NaHClBr in No. 8, sulfur on the bromine site, 1 in 9 | PBEsol+SOC | net spin magnetisation per cell 0.999 Bohr magnetons | largest local magnetic moment (spin contribution) 0.436 Bohr magnetons | maximum absolute local orbital moment 0.001 Bohr magnetons
AlSb (aluminum antimonide) in No. 216, ruthenium on the aluminum site, 1 in 16 | r2SCAN+D3(BJ)-ATM | net spin magnetisation per cell 1 Bohr magnetons | largest local magnetic moment (spin contribution) 0.666 Bohr magnetons
Sr2FeAuO6 (strontium iron gold oxide) in No. 148, lanthanum on the strontium site, 1 in 6 | r²SCAN (remark: not the ground state) | net spin magnetisation per cell 14 Bohr magnetons | largest local magnetic moment (spin contribution) 3.739 Bohr magnetons
Na2ScSbTe4 in No. 10, titanium on the antimony site, 1 in 4 | r²SCAN | net spin magnetisation per cell 1 Bohr magnetons | largest local magnetic moment (spin contribution) 0.977 Bohr magnetons
Mo2S3Te in Pmm2, Fe substituting for Mo (site 4 of 4), 1 in 8 | PBEsol+SOC (remark: doubtful) | net spin magnetisation per cell 2.028 Bohr magnetons
MnWN2 (manganese tungsten nitride) in No. 194, tin on the tungsten site, 1 in 8 | optPBE-vdW (remark: doubtful) | net spin magnetisation per cell 16.97 Bohr magnetons
6H-Ba4Ta2O9 in No. 176, lutetium on the barium site (site 3 of 3), 1 in 8 | r2SCAN+D3(BJ) | net spin magnetisation per cell 1 Bohr magnetons | largest local magnetic moment (spin contribution) 0.225 Bohr magnetons
KNaLaNbO5 in No. 129, ruthenium on the niobium site, 1 in 4 | r²SCAN | net spin magnetisation per cell 3 Bohr magnetons
VMn3Te8 (vanadium manganese telluride), neutral vanadium-on-tellurium antisite (next to 3 Mn) in a sheet, 36-atom cell | r2SCAN+rVV10 (remark: doubtful: the moment doesn't fit the electron count, so bands are partly filled on this k-mesh) | net spin magnetisation per cell 37.38 Bohr magnetons | largest local magnetic moment (spin contribution) 3.886 Bohr magnetons
ZnIn2SnO6 (zinc indium tin oxide) in No. 146, bismuth on the tin site, 1 in 7 | r²SCAN (remark: doubtful: the moment doesn't fit the electron count, so bands are partly filled on this k-mesh) | net spin magnetisation per cell 0.750 Bohr magnetons | largest local magnetic moment (spin contribution) 0.123 Bohr magnetons
tausonite (strontium titanate), magnesium on the titanium site, 1 in 7 | r²SCAN | net spin magnetisation per cell 1.993 Bohr magnetons | largest local magnetic moment (spin contribution) 0.099 Bohr magnetons
In8P3As5 in No. 160, neutral phosphorus vacancy (site 1 of 3), 48-atom cell | AM05 (remark: doubtful) | net spin magnetisation per cell 0.455 Bohr magnetons | largest local magnetic moment (spin contribution) 0.076 Bohr magnetons
Cd5Zn3S7Se in P3m1, P substituting for S (site 5 of 7), 1 in 21 | r2SCAN+rVV10 (remark: doubtful) | net spin magnetisation per cell 0.500 Bohr magnetons | largest local magnetic moment (spin contribution) 0.117 Bohr magnetons
ZnGa2O4 in I41/amd, Ag substituting for Ga, 1 in 8 | WC (remark: doubtful: the moment doesn't fit the electron count, so bands are partly filled on this k-mesh) | net spin magnetisation per cell 1.875 Bohr magnetons | largest local magnetic moment (spin contribution) 0.660 Bohr magnetons
wurtzite gallium nitride in No. 186, rhenium on the gallium site, 2.78% Re | r²SCAN (remark: doubtful) | net spin magnetisation per cell 0.111 Bohr magnetons | largest local magnetic moment (spin contribution) 0.059 Bohr magnetons
LiH2N, nickel on the lithium site in a sheet, 12.5% Ni | HSE | net spin magnetisation per cell 1 Bohr magnetons | largest local magnetic moment (spin contribution) 0.922 Bohr magnetons
Zn2SeTe in P3m1, neutral Zn vacancy (site 6 of 8), 48-atom cell | DFT-LDA (remark: doubtful) | net spin magnetisation per cell 0.222 Bohr magnetons | largest local magnetic moment (spin contribution) 0.059 Bohr magnetons
SbS in No. 164, silicon on the antimony site (site 2 of 3), 1 in 24 | rVV10 | net spin magnetisation per cell 0.923 Bohr magnetons | largest local magnetic moment (spin contribution) 0.172 Bohr magnetons
Rb2HgO2 (rubidium mercury oxide) in No. 139, lithium on the mercury site, 1 in 9 | TASK | net spin magnetisation per cell 1 Bohr magnetons | largest local magnetic moment (spin contribution) 0.387 Bohr magnetons
triclinic CuWO4 in P-1, Re substituting for Cu, 1 in 4 | r2SCAN+rVV10 (remark: not the ground state) | net spin magnetisation per cell 4 Bohr magnetons
PbAl2TiO6 in C2/c, neutral H interstitial, 40-atom cell | TASK | net spin magnetisation per cell 1 Bohr magnetons | largest local magnetic moment (spin contribution) 0.296 Bohr magnetons
FrAsTeO6 in No. 149, fluorine on the oxygen site, 1 in 18 | LMBJ | net spin magnetisation per cell 1 Bohr magnetons | largest local magnetic moment (spin contribution) 0.241 Bohr magnetons
NiSO4 (nickel sulfate) in No. 63, neutral interstitial nickel, 36-atom cell | GGA-PBEsol (remark: not the ground state) | net spin magnetisation per cell 12 Bohr magnetons | largest local magnetic moment (spin contribution) 1.483 Bohr magnetons
Ag2Te3Mo3O16 in No. 5, neutral oxygen vacancy (site 3 of 8), 24-atom cell | GGA-PBEsol | net spin magnetisation per cell 2 Bohr magnetons